First-principles data

RbScTeS (R-3m); r2SCAN+rVV10; magnetic moment: 0.00 μB/atom
TaNbBC (Cmcm); DFT (r2SCAN); magnetic moment: 0.00 μB/atom